Calculated properties

formula, symmetry, system, functional, result
Eu12Rh5Sb, "Immm, orthorhombic", -, PBE+U, magnetic moment 4.9 μ_B/atom
GeSiN2O, "Cm, monoclinic", +1.2% uniaxial strain along [001], PET-OMAD-S (machine-learned potential), volume per atom 13 A^3/atom